formula & space group & theory & result \\
\hline
SrAg4Ga8 & I4/mmm & r2SCAN & bulk modulus 69 GPa \\
MoTa12Bi3O36 & P1 & r2SCAN & bulk modulus 96 GPa \\
Mg2Ca2P3(40-3) surface & C2/m & r2SCAN & surface energy 0.9 J/m² \\
In2HgCu2S5(100) surface & C2221 & r2SCAN+rVV10 & surface energy 0.4 J/m² \\